Bi₄GeSnTe₈, two-dimensional crystal, +3.6% biaxial strain in its plane / revTPSS / average electron effective mass: 0.10 m₀
cubic perovskite BaO₃Zr / DFT-PBEsol / average electron effective mass: 0.48 m₀
AlCu₂GaS₄ in I-4, #82 / DFT (LDA) / average electron effective mass: 0.15 m₀
ordered AlTe₀.₅Se₀.₅, two-dimensional crystal / r2SCAN+D3(BJ) / average electron effective mass: 0.44 m₀
Al₂Ga₂NP₃ in Cm, #8 / PBEsol+D3 / average electron effective mass: 0.20 m₀
CdLi₂Nb₂O₇ in I4/mmm, #139, on the lattice of Li2SrNb2O7 / WC / average electron effective mass: 0.43 m₀
C₂HfSi in P3m1, #156 / DFT-PBEsol (remark: doubtful) / average electron effective mass: 0.79 m₀
I₂SSb₂Se in Pmn2₁, #31, -3% biaxial strain in the (001) plane / PBEsol+D3(BJ) / average electron effective mass: 0.26 m₀